We ran r²SCAN+rVV10 on RuO4 adsorbed on a full inhibitor layer of pivalic acid (bound by tBuCOOH + OH* → C5H9O2* + H2O; 2.8 per nm²), less one molecule per cell, on amorphous SiO₂ surface bearing 4.1 OH groups per nm² (A = 1.45 nm² per cell) (remark: one patch of a glass that a learned potential made; the slab has a lower form) and found that its shortest distance from the molecule's O to the surface's Si is 3.19 Å, its height of the precursor's Ru above the undisturbed layer's top heavy atom is -2.0 Å and its net Bader charge of the adsorbed molecule is -0.03 e.